YCo2P2 (yttrium cobalt phosphide) (I4/mmm), (100) in-plane biaxial strain of -1.6% by r²SCAN → net spin moment 0.32 Bohr magnetons per atom
MoRuIrO6 (molybdenum ruthenium iridium oxide) (P3m1), (0001) in-plane biaxial strain of +1% by HSE → net spin moment 0.21 Bohr magnetons per atom